Crystal	Symmetry	Case	Theory	Result
LiPdCuBe	P4/nmm, no. 129	-	phonons alone in r2SCAN, at 300 K	mean free path of electrons at 300 K in r2SCAN 15.2 nm
SrCa$_2$(O$_2$)$_3$	I4/mmm, no. 139	-	r2SCAN	net moment 0.00 μB/atom
LiZnSb (lithium zinc antimonide)	F$\bar{4}$3m, no. 216	temperature: 300, grain: 50	Boltzmann equation in r2SCAN	mean lattice thermal conductivity at 300 K by the Boltzmann equation in r2SCAN 5.60 W/(m K); lattice thermal conductivity in r2SCAN at 300 K in grains of 50 nm 3.5 W/(m K)
BeBrCl	Cmc2$_1$, no. 36	-	r2SCAN+rVV10	energy of formation -1.42 eV/atom
PtCdSn	F$\bar{4}$3m, no. 216	-	r2SCAN, from the optical spectrum	plasma energy of the free electrons 7.59 eV
KYHgTe$_3$	Cmcm, no. 63	gap: own, wavelength: 2000, thickness: 500	r2SCAN+rVV10 with independent particles and r2SCAN+rVV10's gap	electronic permittivity by independent particles 8.20
CsKAs$_3$	Fmmm, no. 69	-	r2SCAN	calculated Kane energy of the transition across the least direct gap 0.64 eV
CrAsO4	Cmmm	-	HSE06	calculated least direct gap 3.28 eV